Simulation summary

a-HfO2 with an OH site density of 6.7 sites/nm², reaction Hf(NMe2)4 → HfC8H24N4(H)* (in which the surface's O-H bond parts, with what it took from the surface in brackets; Hf(NMe2)4 = tetrakis(dimethylamido)hafnium) at a full inhibitor layer of phenylphosphonic acid (bound by PhPO3H2 + OH* → PC6H5O3* + H* + H2O; 3.3 per nm²), less one molecule per cell,, simulation cell cross-section 1.19 nm² by r2SCAN+rVV10 (remark: one patch of a glass that a learned potential made) -> N–H distance between the reacting atoms in the transition state 1.56 Å, O–H distance between the reacting atoms in the transition state 1.09 Å